formula	space group	system	theory	remark	result
an extra Y atom in amorphous Ta4N	-	relaxed from the largest voids, mean over sites	RPBE on r²SCAN geometries	not checked against measurements; a learned potential made the glass	E$_{sol}$ (ref. bulk Y) 1.31 eV
monoclinic ZrO$_2$	P2$_1$/c, no. 14	Ir-for-Zr substitution, charge +1, spin 1, about C1 symmetry, nucleus: Zr with 7 O at 2.04 to 2.39 Å, 3.37 Å from the atom with the most spin	HSE06	not checked against measurements; the ground state is unsure	⁹¹Zr quadrupole coupling constant C$_Q$ -29.0 MHz; EFG asymmetry (V$_{xx}$ − V$_{yy}$)/V$_{zz}$ 0.51
adsorbed MoO(OH)Cl$_2$ on the Mo–Si-terminated t-MoSi$_2$(110) surface (t = tetragonal)	-	-	rev-vdW-DF2	-	O-H bond length of the adsorbed species 0.97 angstrom
AlH(CH$_3$)$_2$(ads) on θ-CuAl$_2$(001) (Al-term., 9.6 Cl/nm² preadsorbed)	-	1.46 nm² surface supercell	rev-vdW-DF2	the surface itself rearranges; the layer rearranges into a higher form than its reference, and a lower one may exist; the layer has a lower arrangement that the search missed; may include a further rebuilding of the surface	shortest H–Al bond length between adsorbate and surface 1.70 angstrom; Al-C bond length of the adsorbed species 1.95 angstrom; Al-H bond length of the adsorbed species 1.77 angstrom
Na_Zn at the 180° (21$\bar{3}$0) domain wall in wurtzite ZnO	-	IDB* domain wall, kink-to-kink distance 2½ cells, step carried by the kinks already present, charge state q = -1, planar defect density of 1 per 89 Å² of wall	LDA on r²SCAN+rVV10 geometries	not checked against measurements; uncorrected for its images' field, which can attract the wall	defect–domain-wall binding energy (positive = attractive) 0.094 eV; magnitude of the energy change of the defect from one domain to the other 0.000 eV
hexagonal La$_2$O$_3$	-	pair made of a Hf-for-La substitution and a Hf-for-La substitution, charge -1, spin 1/2, about C1 symmetry, nucleus: La with 7 O at 2.29 to 2.66 Å, 6.62 Å from the atom with the most spin	HSE06	this charge is never the stable one; the cell is far too small for this state	net unpaired spin inside the atomic Voronoi polyhedron 0.004 electrons; d-projected spin magnetization within the atom's PAW sphere 0.002 electrons; f-projected spin magnetization within the atom's PAW sphere 0.001 electrons
a shorted capacitor of wurtzite AlN (0001) between Ti-ended TiN(111) electrodes	-	8 cation planes thick, rock-salt TiN strained to fit the film, abrupt single-domain model, with 1/3 N added for each outermost cation at its top interface, polarized away from the top interface	PBEsol on r²SCAN+rVV10 geometries	not checked against measurements	internal electric field along the film normal (positive along the polarization) -2.6 MV/cm
diamond(111), with one H on each top C atom	-	ordered monolayer of the alkene C14H28 (C-H* + R-CH=CH2 → C-CH2CH2R*, R = dodecyl)	BEEF-vdW on rev-vdW-DF2 geometries	this kind of calculation missed its lab check	molecular areal density of lowest energy per molecule (candidates 3.65, 4.56 and 5.21) 5.21 molecules/nm²
amorphous 2:1:2 indium-gallium-zinc oxide	-	O atom (bonded to 2 In and 1 Ga; 3.64 Å from the defect) at an O vacancy (charge 0; the missing O was bonded to 1 In, 1 Ga and 1 Zn; nearest metals Ga at 1.7 Å, Zn at 1.8 Å, Zn at 2.6 Å, In at 2.9 Å and Ga at 3.7 Å)	r2SCAN	such values missed their lab check; a learned potential made the glass	¹⁷O quadrupolar coupling constant C_Q 5.75 MHz; electric-field-gradient (EFG) asymmetry η 0.29
amorphous GeS2	-	one H2O molecule	transition-state theory on rev-vdW-DF2 on r²SCAN+rVV10 geometries	not checked against measurements; a learned potential made the glass; uncertain by an order of magnitude or more; a real film may be far more permeable; in some cells a lower path may be missing, or what the saddle joins is unconfirmed, or the barrier is only a lower bound for its path, or one of the path's saddles is unconfirmed, so the barrier may be too low, or the top is approximate, as no saddle converged	log₁₀[P/(mol m⁻¹ s⁻¹ Pa⁻¹)] for the dilute gas at 200 °C, 5-cell median -15.9; log₁₀[P/(mol m⁻¹ s⁻¹ Pa⁻¹)] for the dilute gas at 400 °C, 5-cell median -15.7
RuTi	Pm$\bar{3}$m, no. 221	C bound to the Ru vacancy, C coordination: 1 Ru + 4 Ti	PBEsol on rescaled r²SCAN geometries	not checked against measurements	binding energy of interstitial carbon to the vacancy excluding ZPE (positive for attraction) 1.00 eV; zero-point-corrected vacancy binding energy E$_{bind}$ of interstitial C (ZPE from r2SCAN, positive when binding is favorable) 1.01 eV
amorphous In-Ga-Zn oxide (In:Ga:Zn = 1:2:1)	-	Zn atom (bonded to 3 O; to 4 O without the defect; 2.60 Å from the defect) at interstitial H (charge -1; as H on metal; nearest metals Ga at 1.6 Å, Zn at 2.2 Å, Zn at 2.6 Å, Ga at 3.1 Å and Ga at 3.2 Å)	HSE06 on r²SCAN geometries	such values missed their lab check; a learned potential made the glass; usually not the lowest form at this charge; includes a lasting rearrangement of the glass	⁶⁷Zn C_Q 46.0 MHz
amorphous 2:1:1 indium-gallium-zinc oxide	-	In atom (neighbours O at 2.11, 2.12, 2.14, 2.16 and 2.36 Å; nearest metal Ga at 2.98 Å; 2.35 Å from the defect) at an O vacancy with one H 2.3 Å away (charge 0; as H on metal; the missing O was bonded to 4 In; the metals nearest to the vacant site are In at 1.9 Å, In at 2.3 Å, In at 2.6 Å, In at 2.8 Å and In at 3.5 Å)	r2SCAN	a learned potential made the glass; this form is never the stable one in HSE06	site-projected s spin magnetisation (PAW sphere) 0.007 electrons; p-projected spin density integrated over the atomic PAW sphere 0.009 electrons; d spin density integrated over the atom's PAW sphere 0.004 electrons
TiN	Fm$\bar{3}$m, no. 225	unsupported (100) film with a thickness of 1.06 nm, made, 5 atomic layers thick, top surface covered by an ordered oxygen overlayer at 5.6 atoms nm⁻², T = 300 K, current ∥ [001]	r2SCAN	not checked against measurements; partly reconstructed from the ideal cut	width-normalized ballistic conductance at ΔE$_F$ = -0.2 eV 11.0 G₀/nm; width-normalized ballistic conductance at ΔE$_F$ = -0.1 eV 11.2 G₀/nm; width-normalized ballistic conductance at ΔE$_F$ = +0.1 eV 12.6 G₀/nm; width-normalized ballistic conductance at ΔE$_F$ = +0.2 eV 13.7 G₀/nm
bare Ge(100), with buckled dimers (p(2×2))	-	gain peak (mostly the wag of CH2 bonded to C and N) in the infrared difference spectrum (after less before, reacting groups only, field normal to the surface, 20 cm-1 line width) of the step Hf(NEtMe)4 → Hf(NEtMe)3* + NEtMe*, 1.3 nm² cell	r²SCAN+rVV10	the product may have lower forms	ν̃_harm 1371 cm-1
(V_O + H) complex near the SiO$_2$/4H-SiC interface, polar faces	-	depth 0.7 Å in a-SiO$_2$ from interface 2, on C-face 4H-SiC (000$\bar{1}$)	HISS	one site in one model; not checked against measurements	hydrogen binding energy (positive when bound, relative to the free atom) for a charge-conserving reaction at q = +1 4.39 eV; hydrogen binding energy (positive when bound, relative to the free atom) for a charge-conserving reaction at q = 0 2.40 eV; hydrogen binding energy (positive when bound, relative to the free atom) for a charge-conserving reaction at q = -1 3.69 eV; binding energy of H relative to the gas-phase atom (Fermi energy at the valence-band maximum of 4H-SiC, positive if favourable) 4.13 eV; H binding energy E$_b$ (free-atom reference, positive if bound, E$_F$ at 4H-SiC midgap) 2.40 eV; H binding energy relative to the gas-phase atom (positive when bound, electron chemical potential at the 4H-SiC CBM) 2.94 eV
alpha-Al$_2$O$_3$	-	pair made of a Zn-for-Al substitution and a Zn-for-Al substitution, charge +1, spin 3/2, about C1 symmetry, nucleus: O with 3 Al at 1.89 to 1.98 Å and 1 Zn at 2.09 Å, 2.57 Å from the atom with the most spin	r²SCAN on HSE06 geometries	the ground state is unsure	e²qQ/h for ¹⁷O -4.35 MHz; net unpaired spin inside the atomic Voronoi polyhedron 0.261 electrons
the reaction HI* → H* + I* on Rh(111) precovered with 2.5 Me-amd per nm²	-	1.57 nm² cell, Me-amd: N,N'-dimethylacetamidinate	optB88-vdW//rev-vdW-DF2	the same calculation in rev-vdW-DF2 missed its lab check on clean surfaces' barriers; any barrier to entering the layer is left out; the saddle is mainly another motion than the bond's breaking	transition-state level on the energy profile, with the gas-phase reactant as zero -0.72 eV
Ta(NMe2)5 adsorbed on hydroxylated wurtzite ZnO(10-10), with 3.0 terminal OH, 3.0 bridging OH and 3.0 H2O per nm²	-	coverage 0.75 per nm², reacted: TaC10H31N5 (with H from the surface, on O)	rev-vdW-DF2//r²SCAN+rVV10	not checked against measurements; other products may be lower	reactive adsorption energy from the gas (negative if exothermic) -1.65 eV
reaction Al(N(CH3)2)2(iPr-amd)* → Al(N(CH3)2)(iPr-amd)* + N(CH3)2* on Al-terminated NiAl(100)	-	iPr-amd: N,N'-diisopropylacetamidinate	RPBE//rev-vdW-DF2	the top lies below the separated reactants or products	E$_a$ from the adsorbed reactant -0.39 eV; transition-state level on the energy profile, with the gas-phase reactant as zero -0.34 eV
first intermediate for Si-O bond breaking with aqueous HF$_2$⁻ as the etching species (SiO$_2$ represented by the Si(OSiH$_3$)(OH)$_2$-OSiH$_3$ cluster)	-	2 further explicit waters, etchant at 1 mol/L, associative path; at this point: adduct	B3LYP-D4/C-PCM	-	internuclear distance of the scissile Si–O bond to the leaving group 1.766 angstrom; Si–F distance to the incoming group 1.741 angstrom; angle between the newly formed bond and the leaving-group bond 179 degrees
TaN	P$\bar{6}$m2, no. 187	Rh-for-Ta substitution	r2SCAN	not checked against measurements	Rh impurity formation energy, referenced to bulk Rh and bulk Ta 3.77 eV
reaction Ir(hfac)(CO)2(g) + 9/7 (CH3)3CNH2(g) → Ir(s) + 24/7 C2H2(g) + 9/7 HCN(g) + 4 CO(g) + 1/2 H2(g) + 6 HF(g)	-	hfac: hexafluoroacetylacetonate	r²SCAN+rVV10//rev-vdW-DF2	this method missed its lab check, putting depositions too far uphill	electronic energy change of the reaction, ΔE 14.44 eV; Gibbs free energy change at 200 °C for gaseous reactants and products each at 1 bar 3.75 eV; Gibbs free energy change at 300 °C for gaseous reactants and products each at 1 bar 1.77 eV; Gibbs free energy change at 400 °C for gaseous reactants and products each at 1 bar -0.22 eV
NiSi$_2$	Fm$\bar{3}$m, no. 225	Hf diffusion by exchange with a vacancy, substitutional on the Ni site, paired with a Ni vacancy, chemical potentials limited by the elemental phases or spontaneous vacancy formation, competing compounds neglected	optB86b-vdW on r²SCAN geometries	the same calculation in r2SCAN missed its lab check; diffusion in real samples may be far faster	diffusion activation energy at the equilibrium vacancy concentration under Ni-rich conditions 3.67 eV; diffusion activation energy at the equilibrium vacancy concentration under Si-rich conditions 2.69 eV
bare monoclinic HfO$_2$ ($\bar{1}$11) slab	-	band of the symmetric Hf-O stretch of O bonded to two Hf (one mode per cell) at the reacting site after the step HfCl3* → HfCl2* + Cl* (earlier: HfCl4 dissociates at its bond to Cl), 1.3 nm² supercell	PBEsol	not checked against measurements; the product may have lower forms; rough, from few k-points	in-plane IR intensity per cell (x + y) 110 km/mol
zinc-blende InP	-	Sr-for-In substitution, charge state -1, free-carrier scattering neglected, defect concentration 1 × 10²⁰ cm⁻³	PBEsol (partly with r²SCAN force constants) + T-matrix and Boltzmann transport	the same calculation in r2SCAN missed its lab check on dopants that give free carriers; the defect's scattering is probably a little low	average phonon-defect scattering rate at 0.5 THz 0.46 ns⁻¹; average phonon-defect scattering rate at 1 THz 82 ns⁻¹; average phonon-defect scattering rate at 1.5 THz 79 ns⁻¹; average phonon-defect scattering rate at 2 THz 53 ns⁻¹; average phonon-defect scattering rate at 3 THz 2.8 ns⁻¹
a free-standing (100) film of 8 cation layers cut from tetragonal (P42/nmc) Hf0.5Zr0.5O2	-	indexed on a 3.6 × 3.6 × 5.2 Å cell, Hf and Zr in alternate planes, with 1 × (O replaced by NH) on each face per 37 Å² cell	HSE06 on r²SCAN+rVV10 geometries	not checked against measurements; the bare film is only metastable; it may have no barrier to the lower form; only metastable	ΔE per O → NH substitution vs. the bare slab (NH$_3$ in, H$_2$O out, negative if favorable) 0.748 eV
an extra Ni atom in amorphous La2O3	-	mean over cells' lowest sites	PBEsol on r²SCAN geometries	not checked against measurements; a learned potential made the glass; charge or spin leaves the guest in some cells	(+/0) level relative to the valence band maximum 2.01 eV
TiSi$_2$	Cmcm, no. 63	vanadium-for-Ti substitution	PBEsol on r²SCAN geometries	not checked against measurements	V impurity formation energy, referenced to bulk V and bulk Ti 0.90 eV
vacancy-compensated Y-doped Pca2₁ HfO$_2$, Y on 12.5% of cation sites and vacancies on 3.12% of O sites	-	ε = 0% (biaxial), (001) film, Hf$_{28}$Y$_4$O$_{62}$ SQS supercell, uniform P reversal, oxygen moving across the cation planes via a Pbcm structure	PBEsol	the same calculation in r2SCAN+rVV10 missed its lab check; real films switch at far lower fields	ideal coercive field from the steepest point of the switching energy profile, forward 21.7 MV/cm; E$_c$,int from the path's maximum slope, backward direction 29.5 MV/cm
amorphous 1:1:2 indium-gallium-zinc oxide	-	O atom (bonded to 2 In and 2 Zn; 3.95 Å from the defect) at an O vacancy holding one H (charge -1; as H on metal; the missing O was bonded to 2 In and 2 Zn; nearest metals Zn at 1.7 Å, Zn at 2.0 Å, In at 2.1 Å, In at 2.1 Å and In at 3.1 Å)	LAK on r²SCAN geometries	such values missed their lab check; a learned potential made the glass; it may ionize in a larger cell; metals trap two of the electrons, and in HSE06 such forms are almost never as stable as charge +1; the sign means little, as η is near 1	¹⁷O quadrupolar coupling constant C_Q 2.32 MHz
reconstructed a-InGaZnO$_4$ surface with OH, where F has displaced OH at 6.9 per square nanometre	-	recoil ejection of GaF from the surface, kick along the outward normal to the group GaF as a whole with ligands that it shared with its neighbours, which has 3 Ga-O, 1 Ga-F and 1 F-In bonds to the surface and whose Ga lies 1.70 Å below the highest atom, 1.16 nm² cell at 0 K, one trajectory after a recoil of 14.17 eV	r²SCAN molecular dynamics	a learned potential made the glass	ejection angle from the surface normal as the GaFO clears the surface 44 degrees; lateral kinetic energy of GaFO as it clears the surface 0.60 eV; kinetic energy of GaFO in its center-of-mass frame as it clears the surface 0.36 eV; kinetic energy in the slab upon escape of the GaFO species 2.36 eV; displacement of the most displaced slab atom as the departing GaFO clears the surface 0.90 angstrom